Within PBEsol, HfTaNiSi2 (space group I-4m2) is found to have a calculated E_g of 0.0 eV.
TaNb5C6 (space group P-6) was studied in MACE-MPA-0 (machine-learned potential) (remark: without LO-TO splitting), where its top zone-centre optical mode equals 654 cm⁻¹.
Within PBEsol+D3, AlBiO3 (space group R-3) (-1.2% biaxial strain in the (0001) plane) (remark: doubtful: it relaxed to a cell whose proportions differ from the given one's by over 8%) is found to have a strain energy of 2.225 meV atom⁻¹ and an avg. in-plane stress (+ = tension) of -2.294 GPa.
fluorite-type Al2Cu (-2% biaxial strain in the (001) plane) was studied in LDA, where its frequency of the lowest Γ-point optical mode (negative values denote imaginary frequencies) equals 276.8 cm⁻¹.
InSbSe3 (space group R3m) (-0.75% biaxial strain in the (0001) plane) was studied in r2SCAN+D3(BJ) (remark: without LO-TO splitting), where its top zone-centre optical mode equals 215 cm⁻¹.
Co2FeMg (space group Fm-3m) was studied in revPBE, where its DOS near E_F (about ±0.2 eV) equals 0.827 states/eV per atom, its ⟨v_F⟩ equals 2.526 10⁵ m/s, its spin polarization around the Fermi energy equals -54.09 % and its maximum spin magnetic moment on a single atom equals 2.689 Bohr magnetons.
Within rVV10, Au2Bi2PNCl2 (space group R3m) (at 4.5 GPa) is found to have a ΔV/V of -8.419 %.
InGaP2 (space group P3m1) (P3m1 order with 50% unlike pairs) was studied in PET-MAD-S 1.6 (machine-learned potential), where its total energy minus that of the P3m1 configuration in which 25% of pairs are unlike equals 0.725 meV atom⁻¹.
Sc2Cr4O9 (space group Pbam) was studied in r2SCAN, where its total magnetic moment per atom equals 0.0 Bohr magnetons per atom.
Within PET-OMat-S (machine-learned potential), Zr3NbC4 (space group Pm-3m) is found to have a ΔH_f of -0.8 eV per atom.
InGa4AlP6 (space group Cm) was studied in PET-OMat-S (machine-learned potential), where its frequency of the lowest Γ-point optical mode (negative values denote imaginary frequencies) equals 56.07 cm⁻¹.
CdZn3Se4 (space group P-43m) (on the lattice of CdZn3S4) was studied in SevenNet-0 (machine-learned potential), where its G_H equals 11.00 GPa, its Hill-averaged Young's modulus equals 31.86 GPa, its elastic stiffness constant C11 equals 110.3 GPa, its elastic stiffness constant C12 equals 98.41 GPa and its elastic stiffness constant C44 equals 16.56 GPa.